Computed values

An O atom (bonded to 2 Ga and 2 Zn; 3.02 Å from the defect) at interstitial H (charge -1; as a hydroxyl; nearest metals Zn at 2.6 Å, Ga at 2.6 Å, In at 2.8 Å, Ga at 2.9 Å and Zn at 3.3 Å) in amorphous In-Ga-Zn-O (In:Ga:Zn = 3:2:1) was studied in HSE06 on r2SCAN geometries (remark: such values missed their lab check; a learned potential made the glass; metals trap two of the electrons, and in HSE06 such forms are almost never as stable as charge +1; includes a lasting rearrangement of the glass), where its electric quadrupole coupling constant C_Q of the O-17 nucleus equals -3.31 MHz.